DFT results

| crystal | symmetry | method | calculated band-gap energy [eV] |
|---|---|---|---|
| TiPdZn | Ama2, No. 40 | r2SCAN | 0.00 |
| Mg$_{4}$GeSi | P4/mmm, No. 123 | HSE06 | 0.44 |